Computed values

Compound, Symmetry, System, Theory, Remark, Result
Sc3CoGa3Ge2, P31m, -, revTPSS, -, density of states within about 0.4 eV of the Fermi level 0.356 states/eV per atom
NbW2SSe5, "Cm, No. 8", -, SCAN+rVV10, -, density of states within about 0.4 eV of the Fermi level 0.324 states/eV per atom
niobium diselenide, "P63/mmc, No. 194", -, mBEEF, -, density of states within about 0.4 eV of the Fermi level 0.604 states/eV per atom
Sn5Ge5Si2, "Pm, No. 6", "Sb-for-Ge substitution (Sb_Ge) (next to 2 Ge and 2 Sn), substituted fraction x = 1/10", r²SCAN+SOC, -, density of states within about 0.4 eV of the Fermi level 0.175 states/eV per atom
In8N5As3, P3m1, -, HSE12, -, density of states within about 0.4 eV of the Fermi level 0.054 states/eV per atom
uranium oxyselenide, "P4/nmm, No. 129", -, rMS-RPBEl, doubtful, density of states within about 0.4 eV of the Fermi level 1.686 states/eV per atom; spin polarisation near the Fermi level 97.26 %
Ta4NbMo2C7, Cm, "neutral Mo-on-Ta antisite (site 3 of 4), 42-atom cell", rev-vdW-DF2, -, density of states within about 0.4 eV of the Fermi level 0.374 states/eV per atom
Ti4AuC2As, "P-6m2, No. 187", "Li-for-Au substitution (Li_Au), substituted fraction x = 1/4", rMS-RPBEl, -, density of states within about 0.4 eV of the Fermi level 0.634 states/eV per atom
Ta3W3Al2, "R32, No. 155", -, r²SCAN, -, density of states within about 0.4 eV of the Fermi level 0.836 states/eV per atom
Sc6InAl5, "C2/m, No. 12", -, HSE, -, density of states within about 0.4 eV of the Fermi level 0.356 states/eV per atom
Ti5Si3O, "P63/mcm, No. 193", "Zr-for-Ti substitution (Zr_Ti) (8-fold site), x_Zr = 3.33%", r²SCAN+D3(BJ)-ATM, -, density of states within about 0.4 eV of the Fermi level 0.503 states/eV per atom
zirconium monosulfide, "P4/nmm, No. 129", "Mg-for-Zr substitution (Mg_Zr), x_Mg = 12.5%", BEEF-vdW, -, density of states within about 0.4 eV of the Fermi level 0.548 states/eV per atom
TiPdNiAl, "F-43m, No. 216", "neutral Ni vacancy (V_Ni), supercell of 32 atoms", SCAN, -, density of states within about 0.4 eV of the Fermi level 0.720 states/eV per atom
Nb2Mn3Pt, "R-3m, No. 166", "Ni-for-Pt substitution (Ni_Pt), substituted fraction x = 1/4", HSEsol, -, density of states within about 0.4 eV of the Fermi level 0.556 states/eV per atom
PdAl2, "Pnma, No. 62", -, HSE, -, density of states within about 0.4 eV of the Fermi level 0.189 states/eV per atom
Cu3Au-type Pt3In, -, "Y-for-In substitution (Y_In), x_Y = 25%", TASK, -, density of states within about 0.4 eV of the Fermi level 0.616 states/eV per atom
Fe5CoNi4, "P4/mmm, No. 123", "Zn-for-Fe substitution (Zn_Fe) (site 2 of 3), x_Zn = 10%", MS-B86bl, -, density of states within about 0.4 eV of the Fermi level 0.647 states/eV per atom; spin polarisation near the Fermi level -46.39 %; net spin moment of the cell 32.59 μB; largest spin moment on one atom 2.752 μB
FeIr3, Pm-3m, -, GGA-PBEsol, doubtful, density of states within about 0.4 eV of the Fermi level 1.139 states/eV per atom; largest spin moment on one atom 0.000 μB
La4Ir3Cu, "Pmm2, No. 25", "neutral Ir vacancy (V_Ir) (site 1 of 3), supercell of 32 atoms", optB88-vdW, -, density of states within about 0.4 eV of the Fermi level 0.629 states/eV per atom
B11 TiAg, P4/nmm, "Fe substituting for Ag, 1 in 16", r²SCAN, -, density of states within about 0.4 eV of the Fermi level 0.523 states/eV per atom; spin polarisation near the Fermi level -9.30 %; net spin moment of the cell 2.214 μB; largest spin moment on one atom 2.943 μB
TiTa4NbC6, P3m1, "neutral Ta vacancy (site 3 of 4), 48-atom cell", MS-B86bl, -, density of states within about 0.4 eV of the Fermi level 0.295 states/eV per atom
SrY3Zn4, "P4/mmm, No. 123", "neutral Zn on the Sr site (Zn_Sr), supercell of 32 atoms", r²SCAN+SOC, -, density of states within about 0.4 eV of the Fermi level 0.700 states/eV per atom
Cd5HgO6, "C2/m, No. 12", -, r²SCAN+SOC, "doubtful: the average over energy may be far from the value at the Fermi level itself, and can even change the other way", density of states within about 0.4 eV of the Fermi level 0.250 states/eV per atom
Li5Y3, "Amm2, No. 38", -, HSE03, doubtful, density of states within about 0.4 eV of the Fermi level 0.919 states/eV per atom; shear modulus (Hill average) 12.49 GPa; Young's modulus (Hill average) 31.98 GPa; highest zone-centre vibration of the computed cell 342.0 cm⁻¹; Poisson's ratio (Hill average) 0.281; longitudinal speed of sound in a polycrystal 4.086 km/s
bismuth phosphide, "P2/m, No. 10", -, r²SCAN, -, density of states within about 0.4 eV of the Fermi level 0.146 states/eV per atom
LaY2Al9, "C2/m, No. 12", "neutral Al vacancy (V_Al) (site 3 of 3), supercell of 36 atoms", optB88-vdW, -, density of states within about 0.4 eV of the Fermi level 0.510 states/eV per atom
Sc4Ag2ZnCd, "C2/m, No. 12", -, r²SCAN, -, density of states within about 0.4 eV of the Fermi level 0.817 states/eV per atom; energy of mixing from Sc2AgZn and Sc2AgCd in the Pmma structure 8.528 meV/atom
BaCu, "R-3m, No. 166", "La-for-Ba substitution (La_Ba), substituted fraction x = 1/14", BEEF-vdW, -, density of states within about 0.4 eV of the Fermi level 0.835 states/eV per atom
MgY2Cu2, P4/mbm, "Lu substituting for Y, 25% Lu", GGA-PBEsol, -, density of states within about 0.4 eV of the Fermi level 0.843 states/eV per atom
Ta2Mo2Se5Te3, "P1, No. 1", "neutral Mo vacancy (V_Mo) (site 1 of 2), supercell of 24 atoms", LDA, -, density of states within about 0.4 eV of the Fermi level 0.584 states/eV per atom
BaPt4Si4, "I4/m, No. 87", "Cs-for-Ba substitution (Cs_Ba), substituted fraction x = 1/4", r²SCAN+SOC, -, density of states within about 0.4 eV of the Fermi level 0.214 states/eV per atom
PtZn7, "Fm-3m, No. 225", "Ga-for-Pt substitution (Ga_Pt), substituted fraction x = 1/4", optB88-vdW, -, density of states within about 0.4 eV of the Fermi level 0.300 states/eV per atom